| crystal | case | functional | WBI of the Au–O bond to the ligand's carboxyl group | WBI(Au–OH₂) |
|---|---|---|---|---|
| aqueous [Au(C2H3O2)2(H2O)2]⁺ | square planar, singlet, ligand bound by 2 carboxyl O; ligand, in any protonation state: acetate | ωB97M-V/SMD//B3LYP-D4 with no outer waters | 0.46 | 0.37 |